Computed values

amorphous Si0.58Al0.33Sr0.09O1.12N0.42 was studied in r2SCAN+rVV10 (remark: a learned potential made the glass), where its Cahill–Pohl κ_min at 300 K equals 1.3 W/mK, its high-temperature minimum thermal conductivity (Cahill model) equals 1.6 W/mK, its longitudinal sound velocity vl equals 6.99 km/s and its transverse sound speed cT equals 3.99 km/s.
amorphous Sb35Ge25Se40 was studied in r2SCAN with HSE06's shift (remark: a learned potential made the glass), where its refractive index at a wavelength of 1550 nm equals 4.228.
amorphous La2O3-Lu2O3 (molar ratio 77:23) was studied in r2SCAN+rVV10 (remark: a learned potential made the glass; this method failed its lab check; its conductivities tend to be low), where its Allen–Feldman thermal conductivity κAF at T = 600 K equals 0.775 W/mK.
amorphous Al48Y37Hf15 oxide was studied in r²SCAN (remark: a learned potential made the glass), where its static relative permittivity εr equals 14.590.
amorphous HfO2-Ta2O5-Al2O3 (molar ratio 87:9.6:3.4) was studied in r2SCAN+rVV10 (remark: a learned potential made the glass), where its Cahill–Pohl κ_min at 300 K equals 0.89 W/mK, its high-temperature minimum thermal conductivity (Cahill model) equals 0.98 W/mK, its longitudinal sound velocity vl equals 4.55 km/s and its transverse sound speed cT equals 2.41 km/s.
Within HSE06, interstitial Fe in amorphous Al2O3 (mean over sites) (remark: this method missed its lab check; a learned potential made the glass) is found to have an unrelaxed charge transition level from E_VBM, +3 → +2 in the +3 geometry of 2.40 eV, an EC − Et, vertical transition +3 → +2 of 3.07 eV, an unrelaxed charge transition level from E_VBM, +2 → +1 in the +2 geometry of 5.01 eV, an EC − Et, vertical transition +2 → +1 of 0.44 eV, an unrelaxed charge transition level from E_VBM, +1 → +2 in the +1 geometry of 2.23 eV and an EC − Et, vertical transition +1 → +2 of 3.23 eV.
amorphous Si0.7B0.19Zr0.11O1.58N0.22 was studied in r2SCAN with HSE06's shift (remark: a learned potential made the glass), where its calculated band gap energy by the Tauc method equals 5.218 eV and its refractive index at a wavelength of 633 nm equals 1.586.
amorphous C35H34Si31 at 2.326 g/cm³ was studied in r2SCAN+rVV10 (remark: a learned potential made the glass; this method failed its lab check; its conductivities tend to be low), where its Allen–Feldman thermal conductivity κAF at T = 100 K equals 0.381 W/mK, its Allen–Feldman thermal conductivity κAF at T = 150 K equals 0.592 W/mK, its Allen–Feldman thermal conductivity κAF at T = 200 K equals 0.748 W/mK, its Allen–Feldman thermal conductivity κAF at T = 250 K equals 0.864 W/mK, its Allen–Feldman thermal conductivity κAF at T = 400 K equals 1.07 W/mK and its Allen–Feldman thermal conductivity κAF at T = 500 K equals 1.14 W/mK.